When Hf4Te3SH4Br4 (R3m) is calculated with rev-vdW-DF2, the energy of mixing from HfSHBr and HfTeHBr in the R3m structure is 3.075 meV/atom. When Hf₂TeSH₂Br₂ (Pm) is calculated with r2SCAN+D3(BJ), the energy of mixing from HfSHBr and HfTeHBr in the R3m structure is 3.991 meV/atom. When Hf₄TeS₃H₄Br₄ (R3m) is calculated with RPA@r2SCAN, the energy of mixing from HfSHBr and HfTeHBr in the R3m structure is 2.766 meV/atom.